Simulation summary

[r2SCAN with HSE06 band edges] ErMoO4Cl (C2/m), Cr on Mo's site (remark: further charges may be stable; 4f levels left out): acceptor ionization energy (-1/0) = 2.46 eV, (-1/0) defect level below the bottom of the conduction band = 1.30 eV, (-2/-1) defect level above the top of the valence band = 3.26 eV, (-2/-1) defect level below the bottom of the conduction band = 0.50 eV